Simulation summary

the reaction Al(C2H5)* + H* → Al* + C2H6* on Al/Cu-terminated θ-CuAl2(101) was studied in r2SCAN+rVV10//rev-vdW-DF2 (remark: the same calculation in rev-vdW-DF2 missed its lab check), where its activation barrier from reactants adsorbed at infinite separation equals 1.61 eV.